DFT (PBEsol) run on hexagonal Ge1 Pd6 Si2 (No. 174) finished: V/N = 14.2 Å³ per atom
PET-OMAD-S (machine-learned potential) run on HfSiO4 (Cmmm), -3% biaxial strain in the (001) plane finished: minimum optical phonon frequency ω_min at the Γ point (imaginary modes negative) = 98.99 cm^-1
DFT (PBE) run on hexagonal Ni1 Sc2 Zn1 (No. 185) finished: largest on-site spin moment = 0.000 μB
DFT (PBEsol) run on rhombohedral As1 Li2 Nb1 O6 (No. 146), +1.5% [0001] uniaxial strain (remark: doubtful) finished: orientationally averaged effective hole mass (harmonic average) = 2.704 mₑ
DFT-LDA run on tetragonal Br6 Cs1 Cu2 Li1 (No. 119), under an applied pressure of 1.5 GPa finished: V/N = 24.1 Å³ per atom
DFT (PBEsol) run on trigonal B5 In1 P2 Sb4 (No. 156) finished: formation energy = 0.27 eV per atom
vdW-DF run on anatase HfO2 (I41/amd), -0.5% biaxial strain in the (001) plane finished: strain energy = 0.257 meV/atom, mean in-plane stress (negative in compression) = -1.253 GPa
HSE06+D3(BJ) run on Ga1 In1 Se2, free-standing 2D crystal finished: theoretical bandgap = 2.60 eV
vdW-DF-cx run on cubic Ag1 Au1 Pd2 (No. 225), in the unit cell of Pd₂AuIn (remark: doubtful) finished: electronic DOS in a window of about ±0.2 eV centered on the Fermi energy = 0.493 states/eV per atom, Fermi velocity averaged over the Fermi surface = 3.230 10⁵ m/s
DFT (PBEsol) run on monoclinic C2 Hf3 N2 Zr1 (No. 6), +1% [001] uniaxial strain finished: unit-cell parameter a = 5.585 Å, cell length b = 3.225 Å, unit-cell parameter c = 5.651 Å, volumetric mass density = 11.76 g/cm3, average nearest-neighbor distance = 2.276 Å, smallest first-neighbour distance of nitrogen = 2.271 Å
EAM (force field) run on PtCu5 (C2/m) finished: minimum optical phonon frequency ω_min at the Γ point (imaginary modes negative) = 98.17 cm^-1
DFT (PBEsol) run on BiCl3 (Pm-3m) (remark: doubtful; without LO-TO splitting) finished: highest optical phonon frequency at Γ = 87 cm^-1